First-principles data

monoclinic PbCs2Cl4 in No. 12; DFT (PBEsol); formation energy -1.68 eV per atom
ZnPbTeO6 in P312; DFT (r2SCAN); formation energy -1.21 eV per atom
LiCu2F4 in Fd-3m; DFT (r2SCAN); formation energy -1.98 eV per atom
monoclinic GaSeF in No. 12; rev-vdW-DF2; formation energy -1.43 eV per atom
BaPbO2 in P4/mmm; DFT (PBEsol); formation energy -1.81 eV per atom
trigonal Zr3Hf2N4 in No. 164; PET-OMat-S (machine-learned potential); formation energy -1.65 eV per atom
HfTaS3Te in P3m1; DFT (r2SCAN) (remark: doubtful: it includes the strain energy of another functional's geometry); formation energy -1.21 eV per atom
orthorhombic Co3Mo2Si4 in No. 44; MACE-MPA-0 (machine-learned potential); formation energy -0.26 eV per atom
trigonal Nb2ZrSiC4 in No. 156; DFT (r2SCAN); formation energy -0.13 eV per atom
tetragonal ZrGd3O in No. 115; MACE-MPA-0 (machine-learned potential); formation energy -1.13 eV per atom
hexagonal AuAgCs2Se2 in No. 187; PET-MAD-S 1.6 (machine-learned potential); formation energy -0.80 eV per atom
trigonal Sn4Ni in No. 152; optB88-vdW (remark: doubtful: it includes the strain energy of another functional's geometry); formation energy 0.02 eV per atom
triclinic C18H4Br4N4S4 in No. 2; rVV10; formation energy 0.04 eV per atom
orthorhombic PdGe4 in No. 68; MACE-MPA-0 (machine-learned potential) (remark: doubtful: it relaxed to a cell whose proportions differ from the given one's by over 8%); formation energy -0.05 eV per atom
trigonal MoZrSnSe6 in No. 156; r²SCAN+rVV10; formation energy -0.76 eV per atom
tetragonal GaRh6Ti in No. 123; r²SCAN-L (remark: doubtful: it includes the strain energy of another functional's geometry); formation energy -0.46 eV per atom
tetragonal Mn2GeSe4 in No. 121; DFT (PBEsol); formation energy -0.28 eV per atom
wilkmanite (Ni3Se4) in No. 12; r²SCAN+rVV10 (remark: doubtful: it includes the strain energy of another functional's geometry); formation energy -0.33 eV per atom
orthorhombic AgTeS2 in No. 31; DFT (r2SCAN); formation energy -0.03 eV per atom
hexagonal Ni13Ti3 in No. 187; SOGGA (remark: doubtful: it includes the strain energy of another functional's geometry); formation energy -0.35 eV per atom
tetragonal Al5Co2Hf in No. 139; DFT (r2SCAN) (remark: doubtful: it includes the strain energy of another functional's geometry); formation energy -0.48 eV per atom
orthorhombic HgTa3N in No. 63; hybrid DFT (HSE06) (remark: doubtful: it includes the strain energy of another functional's geometry); formation energy -0.44 eV per atom
TiSn2S4Se2 in Cm; DFT (LDA) (remark: doubtful: it includes the strain energy of another functional's geometry); formation energy -0.78 eV per atom
HgCN2 in P21/c; DFT (LDA) (remark: doubtful: it includes the strain energy of another functional's geometry); formation energy 0.19 eV per atom; vs observed: HgCN2 (phase not stated): formation enthalpy = 276 kJ/mol, or 0.715 eV/atom (298 K)
cubic Sn3Ge5 in No. 215; DFT (LDA); formation energy 0.05 eV per atom
trigonal B6NP4As in No. 156; MACE-MPA-0 (machine-learned potential); formation energy -0.21 eV per atom
hexagonal AuAgNa2S2 in No. 187; DFT (LDA); formation energy -0.61 eV per atom
tetragonal CdPdCs2Br6 in No. 139; PET-MAD-S 1.6 (machine-learned potential); formation energy -1.38 eV per atom
cubic Sn4Ni5Cu3Zr4 in No. 215; r²SCAN+rVV10; formation energy -0.44 eV per atom
cubic AuRu4Ta in No. 216; DFT (LDA); formation energy 0.24 eV per atom
monoclinic Al2Si2O7 in No. 11; AM05 (remark: doubtful: it includes the strain energy of another functional's geometry); formation energy -2.71 eV per atom; vs observed: Al2Si2O7 (metakaolinite): formation enthalpy = -792.7 kcal/mol (298 K)
tetragonal Au6PtCd in No. 139; r²SCAN+rVV10 (remark: doubtful: it includes the strain energy of another functional's geometry); formation energy -0.09 eV per atom